DFT results

## sodium thallium selenide NaTlSe2 [R3m, rhombohedral]
r2SCAN-L results
formation energy per atom: -0.60 eV/atom

## zirconium molybdenum nitride ZrMo2N3 [P4/nmm, tetragonal]
HSE06 results
computed bandgap: 0.00 eV